HSE03 run on Na3ScF2I4 [I4/mmm, #139] finished: calculated direct gap Eg,dir = 3.763 eV
HSE06@PBE run on Sr3MgPtO6 [R-3c, #167], +0.8% [1-100] uniaxial strain finished: calculated direct gap Eg,dir = 4.587 eV
PBE+D3(BJ) run on Sb2SSeI2 [Pmn2_1, #31], strained +1.8% in shear between [100] and [001] finished: effective mass of electrons = 0.33 m0
PBE+D3(BJ) run on Zr2TiMoSe8 [P2/m, #10], -1.5% [010] uniaxial strain (remark: doubtful: the average over energy may be far from the value at the Fermi level itself, and can even change the other way) finished: density of states within about 0.4 eV of the Fermi energy = 0.460 states/eV per atom
PET-OMAD-S (machine-learned potential) run on Al3AsSb2 [P3m1, #156] finished: polycrystalline shear modulus in the Voigt-Reuss-Hill approximation = 29.31 GPa, polycrystalline Young's modulus (Hill) = 74.56 GPa, C11 = 98.53 GPa, C12 = 34.50 GPa, C13 = 29.13 GPa, C33 = 107.6 GPa
RPBE run on MgZn2O3 [Imm2, #44] finished: effective mass of electrons = 0.25 m0
GGA-PBE run on β-WB [Cmcm, #63], +0.75% [001] uniaxial strain finished: density of states within about 0.2 eV of the Fermi energy = 0.405 states/eV per atom, Fermi-surface average of vF = 6.572 10⁵ m/s, total energy per atom referenced to zero strain = 0.655 meV per atom, axial stress under uniaxial loading (tensile positive) = 2.934 GPa
GGA-PBE run on SrSnO3 [P4/mbm, #127] finished: ΔEf = -2.21 eV per atom
PET-OMat-S (machine-learned potential) run on TaNbP2 [Pmm2] finished: compression modulus = 195 GPa
PET-OMat-S (machine-learned potential) run on AuNiAl4 [Cccm, #66] finished: ΔEf = -0.34 eV per atom
rVV10 run on ottemannite Sn2S3 [Pnma] (remark: without LO-TO splitting) finished: top zone-centre optical mode = 294 1/cm
r²SCAN run on WMo2GeSi5 [Cm, #8], [010] axis strained by -3.6%, remaining dimensions unchanged finished: density of states within about 0.2 eV of the Fermi energy = 0.075 states/eV per atom, total energy per atom referenced to zero strain = 28.09 meV per atom, axial stress under uniaxial loading (tensile positive) = -19.03 GPa